First-principles data

According to r2SCAN+rVV10, Sr4Bi2O in I4mm has a calculated density of 5.96 g/cm^3, a ΔE vs. competing phases of -72 meV atom⁻¹ and a cohesive energy (E_coh) of 3.98 eV per atom.

At the r²SCAN level, Dy2BC in C2/m shows a calculated density of 7.65 g/cm^3, a ΔE vs. competing phases of 2 meV atom⁻¹ and a DOS(EF) of 0.39 per eV per atom.

According to r2SCAN+rVV10, HgBi2 in P-3m1 has a calculated density of 10.64 g/cm^3, a ΔE vs. competing phases of 59 meV atom⁻¹, a cohesive energy (E_coh) of 1.86 eV per atom and a DOS(EF) of 0.279 per eV per atom.

According to r²SCAN, Nb2CoGa3 in P63/mmc has a calculated density of 8.63 g/cm^3, a ΔE vs. competing phases of -11 meV atom⁻¹, a cohesive energy (E_coh) of 4.74 eV per atom and a DOS(EF) of 0.44 per eV per atom.

According to r²SCAN, ThGeS in I4/mmm has a calculated density of 8.28 g/cm^3, a ΔE vs. competing phases of -93 meV atom⁻¹, a cohesive energy (E_coh) of 5.84 eV per atom and a DOS(EF) of 0.22 per eV per atom. Experiment gives ThGeS (tetragonal, P4/nmm) a density of 8.46 g/cm³ (powder, X-ray density).

At the r²SCAN level, ordered Ge0.125Si0.875 in I-43m shows a calculated density of 2.73 g/cm^3, a ΔE vs. competing phases of 4 meV atom⁻¹ and a cohesive energy (E_coh) of 4.57 eV per atom.

At the r²SCAN level, BaSr2UN4 in Fmm2 shows a calculated density of 6.75 g/cm^3, a ΔE vs. competing phases of 19 meV atom⁻¹ and a cohesive energy (E_coh) of 4.99 eV per atom.

According to r2SCAN+rVV10, CuHg2AlS4 in I-4 has a calculated density of 5.99 g/cm^3, a ΔE vs. competing phases of 19 meV atom⁻¹ and a cohesive energy (E_coh) of 3.28 eV per atom.

At the r²SCAN level, ordered Zr0.5Ti0.5Zn in Fm-3m shows a calculated density of 6.66 g/cm^3, a ΔE vs. competing phases of 31 meV atom⁻¹, a cohesive energy (E_coh) of 3.59 eV per atom and a DOS(EF) of 0.22 per eV per atom.

According to r2SCAN+rVV10, Ge2SeS2 in Cc has a calculated density of 3.39 g/cm^3, a ΔE vs. competing phases of 134 meV atom⁻¹ and a cohesive energy (E_coh) of 3.60 eV per atom.

According to r²SCAN, Ga11S16 in P-4m2 has a calculated density of 4.09 g/cm^3, a ΔE vs. competing phases of 127 meV atom⁻¹, a cohesive energy (E_coh) of 3.57 eV per atom and a DOS(EF) of 0.12 per eV per atom.

At the r²SCAN level, pyrochlore Lu2Ru2O7 shows a calculated density of 8.69 g/cm^3, a ΔE vs. competing phases of -16 meV atom⁻¹ and a cohesive energy (E_coh) of 6.16 eV per atom.